{"compound": "Sc-substituted polar orthorhombic HfO₂ with Sc on 12.5% of cation sites and 3.12% of the O sites vacant to compensate it", "system": "stress-free, one quasi-random Hf28Sc4O62 cell", "method": "DFT (LDA)", "mean static permittivity (at fixed strain)": 21.5, "static permittivity along the long axis a (at fixed strain)": 19.3, "static permittivity along b (at fixed strain)": 21.9, "static permittivity along the polar axis c (at fixed strain)": 23.2}
{"compound": "rutile phase of TiO₂", "system": "(001) film clamped to the lattice of RuO2, space group P42/mnm, the ideal rutile cell's axes a ≤ b, single domain at 0 K and fixed strain", "method": "r2SCAN+rVV10 with PBEsol's Born charges and ε∞", "remark": "this method missed its lab check; undoped rutile TiO2 comes out much too soft", "mean static permittivity": 188, "static permittivity normal to the film": 247, "static permittivity along a": 159, "static permittivity along b": 159, "static permittivity along c": 247}
{"compound": "Y-substituted polar orthorhombic HfO₂ with Y on 6.25% of cation sites and 1.56% of the O sites vacant to compensate it", "system": "(001) film at -2% biaxial strain, one quasi-random Hf30Y2O63 cell", "method": "r2SCAN+rVV10", "remark": "not checked against measurements", "mean static permittivity (at fixed strain)": 19.7, "static permittivity normal to the film (at fixed strain)": 21.5, "mean optical permittivity": 4.68, "static permittivity along the long axis a (at fixed strain)": 17.4, "static permittivity along b (at fixed strain)": 20.4, "static permittivity along the polar axis c (at fixed strain)": 21.5}
{"compound": "aluminum and vanadium co-doped tetragonal-phase HfO₂ (P42/nmc), at 3.12% and 3.12% of cation sites, respectively", "system": "stress-free, one quasi-random Hf30AlVO64 cell", "method": "DFT-HSE06", "remark": "the same calculation in r2SCAN+rVV10 missed its lab check; the tetragonal cell is distorted, and is tetragonal only on average", "mean static permittivity (at fixed strain)": 40.3, "lowest principal static permittivity (at fixed strain)": 19.8, "middle principal static permittivity (at fixed strain)": 47.7, "highest principal static permittivity (at fixed strain)": 53.4}
{"compound": "gadolinium-doped Hf₀.₅Zr₀.₅O₂, monoclinic P21/c polymorph, 6.25% cation-site substitution, 1.56% of O sites vacant as compensation", "system": "clamped to the polar phase's (111) plane at +3% biaxial strain, in its own lowest orientation, one quasi-random Hf15Zr15Gd2O63 cell", "method": "DFT-PBEsol", "remark": "not checked against measurements", "mean static permittivity (at fixed strain)": 20.5, "static permittivity normal to the film (at fixed strain, with its long axis at about 55° to the film's normal, its twofold axis at about 55° to the film's normal and the normal within its obtuse angle)": 20.4, "mean optical permittivity": 5.17, "lowest principal static permittivity (at fixed strain)": 16.9, "middle principal static permittivity (at fixed strain)": 21.6, "highest principal static permittivity (at fixed strain)": 23.0}
{"compound": "tetragonal (P42/nmc) HfO2 with Mg on 3.12% of the cation sites and compensating vacancies on 1.56% of the O sites", "system": "clamped to the polar phase's (001) plane at 0% biaxial strain, in its own lowest orientation, one quasi-random Hf31MgO63 cell", "method": "DFT-PBEsol", "remark": "the same calculation in r2SCAN+rVV10 missed its lab check; the tetragonal cell is distorted, and is tetragonal only on average", "mean static permittivity (at fixed strain)": 28.1, "static permittivity normal to the film (at fixed strain, with its fourfold axis in the film's plane)": 34.2, "lowest principal static permittivity (at fixed strain)": 21.0, "middle principal static permittivity (at fixed strain)": 28.1, "highest principal static permittivity (at fixed strain)": 35.2}
{"compound": "(La, H) co-doped rutile TiO₂ (1 Ti-site La and 1 interstitial H in 16 f.u.)", "system": "lowest arrangement found, stress-free, space group P1, the ideal rutile cell's axes a ≤ b, single domain at 0 K and fixed strain", "method": "DFT-PBEsol", "remark": "the same calculation in r2SCAN+rVV10 missed its lab check; the rutile cell is partly reconstructed; the rutile cell can't hold a distortion that may lower it; the cell is polar, so this may be a frozen ferroelectric's response; undoped rutile TiO2 comes out much too soft", "mean static permittivity": 217, "static permittivity along a": 131, "static permittivity along b": 189, "static permittivity along c": 333}
{"compound": "a (100) superlattice of rutile TiO2 and GeO2", "system": "3 and 1 cation planes in turn, stress-free, space group P2/m, the ideal rutile cell's axes, single domain at 0 K and fixed strain", "method": "DFT (LDA)", "remark": "the same calculation in r2SCAN+rVV10 missed its lab check; undoped rutile TiO2 comes out much too soft", "mean static permittivity": 94.9, "static permittivity normal to the layers": 46.9, "static permittivity along a": 47.0, "static permittivity along b": 57.7, "static permittivity along c": 180}